According to hybrid DFT (HSE06), RuAuNi₄Si₆ [#25] has an atomic volume of 12.4 Å3/atom. At the MACE-MPA-0 (machine-learned potential) level, FeCo₂Al₃ [#139] (I4/mmm site ordering, fraction of unlike pairs = 67%) shows an atomic volume of 11.6 Å3/atom.